With MACE-MPA-0 (machine-learned potential), we obtain for Ca2ZrPbO6 (Fm-3m) (remark: without LO-TO splitting) an ω$_{max}$(Γ) of 795 cm^-1.

With DFT-PBE, we obtain for atokite (Pd$_{3}$Sn) (-0.5% strain applied along the [111] axis) (remark: without LO-TO splitting) an ω$_{max}$(Γ) of 188 cm^-1.

With PBE+D3(BJ), we obtain for trigonal Se (P3221) (remark: without LO-TO splitting) an ω$_{max}$(Γ) of 203 cm^-1. In experiments on it, the highest zone-centre phonon is 237 cm⁻¹ (trigonal selenium, single crystal, A1, Raman).

Calculations on Al$_{4}$PAs$_{2}$Sb (R3m, rhombohedral) with MACE-MPA-0 (machine-learned potential) (remark: without LO-TO splitting) yield an ω$_{max}$(Γ) of 406 cm^-1.

Calculations on In$_{2}$GaBTe$_{6}$ (P-6m2, hexagonal) with MACE-MPA-0 (machine-learned potential) (remark: without LO-TO splitting) yield an ω$_{max}$(Γ) of 377 cm^-1.

With MACE-MPA-0 (machine-learned potential), we obtain for Ga$_{2}$BAs$_{3}$ (Imm2, orthorhombic) ((010) plane strained biaxially by -2%) (remark: without LO-TO splitting) an ω$_{max}$(Γ) of 390 cm^-1.

With PET-OMat-S (machine-learned potential), we obtain for In2GaN3 (Pm) (remark: without LO-TO splitting) an ω$_{max}$(Γ) of 601 cm^-1.

With PBE+D3(BJ), we obtain for TaTe2 (R-3m) (+3% uniaxial strain along [11-20]) (remark: without LO-TO splitting) an ω$_{max}$(Γ) of 217 cm^-1.

Calculations on FePtNi6 (Pmm2) with PET-OMat-S (machine-learned potential) (remark: without LO-TO splitting) yield an ω$_{max}$(Γ) of 269 cm^-1.

Calculations on B2 PdAl ((110) plane strained biaxially by -0.5%) with MACE-MPA-0 (machine-learned potential) (remark: without LO-TO splitting) yield an ω$_{max}$(Γ) of 222 cm^-1.

Calculations on In$_{2}$AsP (P-4m2, tetragonal) (-1% strain applied along the [001] axis) with DFT-PBE (remark: without LO-TO splitting) yield an ω$_{max}$(Γ) of 279 cm^-1.

With DFT (LDA), we obtain for a 2D sheet of InSbSeTe$_{2}$ (remark: without LO-TO splitting) an ω$_{max}$(Γ) of 190 cm^-1.